Calculated properties

Formula; Space group; Theory; Formation energy [eV per atom]
MoTaS2Se2; P3m1; PBE+D3(BJ); -0.89